Task: estimate the r2SCAN result for La₂Rh₃CuGa₄ in P4̄m2, tetragonal.
Answer: formation energy -0.75 eV/atom

Task: estimate the PET-OMat-S+D3(BJ) (machine-learned potential) result for CsTiTe2 in C2/c.
Answer: formation energy -0.80 eV/atom